DFT results

Crystal, Space group, Method, Intensity reflection coefficient at 450 nm [%], Intensity reflection coefficient at 550 nm [%], Intensity reflection coefficient at 633 nm [%], Intensity reflection coefficient at 650 nm [%]
AuSnS2, R-3m, r2SCAN+rVV10, 24, 29, 31, 30
Ca2PdCuSb2, "P-6m2, #187", r2SCAN, 41, 40, 41, 41
Sr3NiC4, "C2/m, #12", r2SCAN, 29, 24, 31, 32
Zr2PdC, Cmcm, r2SCAN, 45, 44, 54, 53